Q: What does DFT-LDA give for a tungsten diarsenide(010) slab in Cmc2_1 (5.9 Å thick film)?
A: The work function is 5.08 eV.

Task: estimate the DFT (PBEsol) result for neutral Vac_In in ordered In0.5Al0.5O in R-3m (28-atom simulation cell) (remark: doubtful).
Answer: net spin moment of the cell 0.159 μB and largest spin moment on one atom 0.008 μB

Q: What does DFT (PBEsol) give for As_Se (site 2 of 5) in ordered Hg0.4Zn0.6Se in Cm (1/15 substitution)?
A: The calculated gap between filled and empty levels is 0.000 eV.

Q: What does r2SCAN+SOC give for Hf2TiC2N in P3m1?
A: The density of states within about 0.4 eV of the Fermi level is 0.204 states/eV per atom.

Q: What does DFT (PBEsol) give for Al3Pt2Sr2 in C2/m?
A: The bulk modulus is 74 GPa.

Q: What does r2SCAN meta-GGA give for a V5Ge(100) slab in Cmmm (10.3 Å thick film)?
A: The surface energy is 2.55 J/m2.

Q: What does HISS give for a ZnCuPd3(001) slab in Cmcm (4.0 Å thick film)?
A: The calculated band gap is 0.00 eV.

Task: estimate the r2SCAN meta-GGA result for In6AgBa in P4/mmm.
Answer: lattice constant a 5.008 Å and lattice constant c 8.897 Å

Q: What does r2SCAN meta-GGA give for InAgAu2Sb in P3m1?
A: The lattice constant a is 4.312 Å and the lattice constant c is 6.999 Å.

Task: estimate the r2SCAN+D3(BJ)-ATM result for TlHgRbCl6 in P312.
Answer: calculated widest gap near the Fermi level 2.479 eV and calculated gap between filled and empty levels 2.479 eV

Task: estimate the HSE06 hybrid DFT result for a PdFr2H6(110) slab in Fm-3m (6.4 Å thick film).
Answer: surface energy 0.13 J/m2

Q: What does PET-OMat-S (machine-learned potential) give for a Ni2Rh4Ti2B(101) slab in I4/mmm (4.4 Å thick film)?
A: The surface energy is 1.94 J/m2.

Task: estimate the DFT (PBEsol) result for a (10-10) film of Y6MnSn2 (about 14 Å thick (on the ordered crystal's own axes), with Pb for the outermost Sn).
Answer: work function 3.25 eV

Task: estimate the HSE06 hybrid DFT result for the (010) surface of ZrTaC2 in Pmmn (6.8 Å film).
Answer: work function 3.35 eV

Q: What does DFT-LDA give for Sb6S3Se2Te4 in Cm (remark: doubtful: it includes the strain energy of another functional's geometry)?
A: The energy of formation is -0.20 eV/atom.

Task: estimate the HSE06 hybrid DFT result for an Os2U(10-10) slab in P6_3/mmc (9.3 Å thick film).
Answer: density of states within about 0.2 eV of the Fermi level 1.171 states/eV per atom

Task: estimate the r2SCAN+SOC result for a Ru4MoHf5(101) slab in P4/mmm (12.6 Å thick film) (remark: doubtful: it includes the strain energy of another functional's geometry).
Answer: surface energy 2.93 J/m2

Task: estimate the HSEsol result for Sb_Si in Hf5Si3 in P6_3/mcm (1/12 substitution).
Answer: density of states within about 0.4 eV of the Fermi level 0.372 states/eV per atom

Q: What does r2SCAN meta-GGA give for P_O in InCu6O8 in I4/mmm (1/16 substitution)?
A: The lattice constant a is 6.539 Å, the lattice constant c is 9.287 Å, the mean distance from the doped site to its 3 nearest neighbours is 2.123 Å and the change in volume per atom is 4.334 %.

Task: estimate the vdW-DF3-opt1 result for the (101) surface of La4YIn5 in P4/mmm (11.2 Å film) (remark: doubtful: it includes the strain energy of another functional's geometry).
Answer: surface energy 1.21 J/m2

Task: estimate the DFT (PBEsol) result for In_Ge in Ag2GeSSe2 in Cmc2_1 (1/6 substitution).
Answer: substitution energy -0.27 eV

Q: What does DFT (PBEsol) give for a film with its surfaces parallel to the (110) planes of HgSb2 (approximately 10 Å thick)?
A: The calculated band gap is 0.00 eV.

Task: estimate the r2SCAN+D3(BJ)-ATM result for Au_Cd (next to 1 S and 3 Se) in HgCd5S2Se4 in P3 (1/15 substitution) (remark: doubtful: the moment doesn't fit the electron count, so bands are partly filled on this k-mesh).
Answer: net spin moment of the cell 0.769 μB and largest spin moment on one atom 0.159 μB

Task: estimate the r2SCAN meta-GGA result for an Ir5Cr(110) slab in Amm2 (6.9 Å thick film) (remark: doubtful).
Answer: surface energy 2.87 J/m2